Computed values

When the (10-11) surface of Au4Zn in R-3m (10.0 Å film) is calculated with vdW-DF2, the work function is 5.14 eV.
When the (100) surface of tetragonal As₂CuLu in P4/nmm (9.5 Å thick film) is calculated with vdW-DF, the work function is 4.41 eV.